Computed values

Formula; System; Functional; Remark; Result
β-Si3N4(0001) with 6.0 NH2 and 6.0 NH per nm²; "Cl atom (in Cl4Si2; bonded to Si; Cl-Si 2.17 Å) of the adsorbed product of the step N-H* + N-Si(SiCl3)Cl2* → (N)2Si(SiCl3)Cl* + HCl (earlier: Si2Cl6 binds at N-H and loses Cl as HCl; SiCl3 = trichlorosilyl), coverage 0.67 per nm²"; r2SCAN ΔSCF on r2SCAN+rVV10 geometries; "not checked against measurements; the product may have lower forms"; "Cl 2p3/2 binding energy shift relative to Cl bonded to Si in gas-phase Si2Cl6 -4.28 eV; initial-state contribution to the Cl 2p3/2 core-level shift relative to Cl bonded to Si in gas-phase Si2Cl6 -3.21 eV; Cl 2p3/2 BE shift due to final-state effects, referenced to Cl bound to Si in Si2Cl6 vapor -1.07 eV"
clean Si-Co-Si trilayer-terminated CoSi2(111); Cl atom (bonded to In) of intact adsorbed InCl3, coverage 0.91 × 10¹⁴ cm⁻²; PBEsol ΔSCF on r2SCAN+rVV10 geometries; "not checked against measurements; at best metastable, as a reacted form is lower; a charge-transfer final state, so the main line may lie higher"; ΔBE(Cl 2p3/2) vs. Cl bonded to In in InCl3(g) (adsorbate-free surface work function Φ added) -2.49 eV
silanol-terminated SiO2 (α-cristobalite, (101) face) with 4.9 single ≡Si–OH sites per nm²; "Cl atom (in C2H5Cl2HfO2; bonded to Hf; one of 2 alike) of the adsorbed product of the step O-HfCl3* + glycol → O-HfCl2(OCH2CH2OH)* + HCl (earlier: HfCl4 binds at O-H and loses Cl as HCl), coverage 0.61 × 10¹⁴ cm⁻²"; r2SCAN ΔSCF on r2SCAN+rVV10 geometries; "not checked against measurements; the product may have lower forms"; "Cl 2p3/2 binding energy shift relative to Cl bonded to Hf in gas-phase HfCl4 -1.52 eV; initial-state contribution to the Cl 2p3/2 core-level shift relative to Cl bonded to Hf in gas-phase HfCl4 -0.96 eV; Cl 2p3/2 BE shift due to final-state effects, referenced to Cl bound to Hf in HfCl4 vapor -0.56 eV"
clean m-HfO2(-111); "Cl atom (in Cl3Hf; bonded to Hf, and to Hf of the surface; one of 2 alike) of the adsorbed product of the step HfCl4 → HfCl3* + Cl*, coverage 0.76 × 10¹⁴ cm⁻²"; PBEsol ΔSCF on r2SCAN+rVV10 geometries; "not checked against measurements; the product may have lower forms"; Cl 2p3/2 binding energy shift relative to Cl bonded to Hf in gas-phase HfCl4 -2.17 eV
bare Mo(110); "Cl atom (in Cl3Ta; bonded to Ta, and to Mo of the surface) of reacted TaCl5 (split into Cl3Ta (on Mo) and 2 × Cl (on Mo)), coverage 0.89 per nm²"; PBEsol ΔSCF on r2SCAN+rVV10 geometries; "not checked against measurements; other products may be lower"; Cl 2p3/2 CLS w.r.t. site-averaged Ta-bound Cl in TaCl5(g) (adsorbate-free surface WF added) -1.85 eV
bare amorphous Al2O3; "Cl atom (in Cl3Hf; bonded to Hf; Cl-Hf 2.35 Å) of reacted HfCl4 (split into Cl3Hf (on Al and O) and Cl (on Al)), coverage 0.90 per nm²"; HSE06 ΔSCF on r2SCAN+rVV10 geometries; "not checked against measurements; one small patch, and a learned potential made the glass; other products may be lower"; Cl 2p3/2 binding energy shift relative to Cl bonded to Hf in gas-phase HfCl4 -1.15 eV
(2×1)-reconstructed Si(100) surface with each dimer atom capped by one H; "Cl atom (in Cl2HMoO; bonded to Mo; one of 2 alike) of reacted MoO2Cl2 (split into Cl2HMoO (with H from the slab, on Si) and O (on Si)), coverage 0.85 × 10¹⁴ cm⁻²"; HSE06 ΔSCF on r2SCAN+rVV10 geometries; "not checked against measurements; other products may be lower; less sure, as electrons probably drifted into a level that the hole pulls down"; Cl 2p3/2 binding energy shift relative to Cl bonded to Mo in gas-phase MoO2Cl2 -2.81 eV
adsorbate-free W (110) facet; "Cl atom (bonded to 3 W of the surface; one of 2 alike) of reacted TiCl4 (split into Cl2Ti (on W) and 2 × Cl (on W)), coverage 0.88 × 10¹⁴ cm⁻²"; r2SCAN ΔSCF on r2SCAN+rVV10 geometries; "not checked against measurements; other products may be lower"; "ΔBE(Cl 2p3/2) vs. Cl bonded to Ti in TiCl4(g) (adsorbate-free surface work function Φ added) -1.49 eV; initial-state contribution to the Cl 2p3/2 core-level shift relative to Cl bonded to Ti in gas-phase TiCl4, with the work function of the adsorbate-free surface added 1.31 eV; core-hole screening part of the Cl 2p3/2 CLS relative to Cl bonded to Ti in an isolated TiCl4 molecule, with the pre-adsorption surface work function added to the binding energy -2.80 eV"
Ir(111) surface with a 1/4 ML (2×2) oxygen overlayer in fcc hollow sites; Cl atom (bonded to Si, and to Ir of the surface) of intact adsorbed Si2Cl6, coverage 0.98 × 10¹⁴ cm⁻²; PBEsol ΔSCF on r2SCAN+rVV10 geometries; "not checked against measurements; at best metastable, as a reacted form is lower"; ΔBE(Cl 2p3/2) vs. Cl bonded to Si in Si2Cl6(g) (adsorbate-free surface work function Φ added) -1.16 eV
Ru(0001), with a quarter layer of O in hcp hollows (2×2); Cl atom (bonded to Zr, and to 2 Ru of the surface) of intact adsorbed ZrCl4, coverage 0.99 per nm²; r2SCAN ΔSCF on r2SCAN+rVV10 geometries; not checked against measurements; "ΔBE(Cl 2p3/2) vs. Cl bonded to Zr in ZrCl4(g) (adsorbate-free surface work function Φ added) -1.96 eV; initial-state contribution to the Cl 2p3/2 core-level shift relative to Cl bonded to Zr in gas-phase ZrCl4, with the work function of the adsorbate-free surface added 0.73 eV; core-hole screening part of the Cl 2p3/2 CLS relative to Cl bonded to Zr in an isolated ZrCl4 molecule, with the pre-adsorption surface work function added to the binding energy -2.69 eV"
bare, unpassivated amorphous InGaZnO4; Cl atom (bonded to B, and to Ga of the surface) of intact adsorbed BCl3, coverage 0.86 × 10¹⁴ cm⁻²; r2SCAN ΔSCF on r2SCAN+rVV10 geometries; "not checked against measurements; one small patch, and a learned potential made the glass; partly dissociated, with a bond stretched by over 18%; at best metastable, as a reacted form is lower"; "Cl 2p3/2 binding energy shift relative to Cl bonded to B in gas-phase BCl3 -1.63 eV; initial-state contribution to the Cl 2p3/2 core-level shift relative to Cl bonded to B in gas-phase BCl3 0.18 eV; Cl 2p3/2 BE shift due to final-state effects, referenced to Cl bound to B in BCl3 vapor -1.81 eV"
O/TiN(111) (1 ML in bulk-continuation N sites, 1/3 of the O present as OH); "Cl atom (in Cl3Hf; bonded to Hf; one of 3 alike) of the adsorbed product of the step O-H* + HfCl4 → O-HfCl3* + HCl, coverage 1.08 × 10¹⁴ cm⁻²"; PBEsol ΔSCF on r2SCAN+rVV10 geometries; "not checked against measurements; an idealized termination; the product may have lower forms"; ΔBE(Cl 2p3/2) vs. Cl bonded to Hf in HfCl4(g) (adsorbate-free surface work function Φ added) -4.04 eV
NiSi(010) (clean surface, Pnma indexing, b = shortest axis); Cl atom (bonded to Si of the surface) of reacted ClF3 (split into Cl (on Si) and 3 × F (on Si)), coverage 0.89 × 10¹⁴ cm⁻²; RPBE ΔSCF on r2SCAN+rVV10 geometries; "not checked against measurements; the thin slab distorts; the surface is metastable, as it has a lower form; other products may be lower"; Cl 2p3/2 chemical shift from chlorine bonded to 3 F in the free ClF3 molecule, vacuum-referenced by adding the adsorbate-free surface's work function -9.53 eV
bare rutile TiO2(110); Cl atom (bonded to Ti of the surface) of the adsorbed product of the step MoO2Cl2 → MoO2Cl* + Cl*, coverage 0.87 per nm²; PBEsol ΔSCF on r2SCAN+rVV10 geometries; "not checked against measurements; the product may have lower forms"; Cl 2p3/2 binding energy shift relative to Cl bonded to Mo in gas-phase MoO2Cl2 -2.63 eV
adsorbate-free Cu (111) facet; Cl atom (bonded to 3 Cu of the surface) of reacted Si(nPr)Cl3 (split into C3H7Cl2Si (on Cu) and Cl (on Cu)), coverage 1.14 × 10¹⁴ cm⁻²; PBEsol ΔSCF on r2SCAN+rVV10 geometries; "not checked against measurements; other products may be lower"; core-level Cl 2p3/2 binding-energy shift (relative to Cl bonded to Si in gaseous Si(nPr)Cl3, after adding the adsorbate-free surface's work function) -2.82 eV
bare NiAl (110) substrate; "Cl atom (in Cl3Ge; bonded to Ge) of reacted GeCl4 (split into Cl3Ge (on Al and Ni) and Cl (on Al and Ni)), coverage 1.08 × 10¹⁴ cm⁻²"; RPBE ΔSCF on r2SCAN+rVV10 geometries; "not checked against measurements; other products may be lower"; ΔBE(Cl 2p3/2) vs. Cl bonded to Ge in GeCl4(g) (adsorbate-free surface work function Φ added) -3.12 eV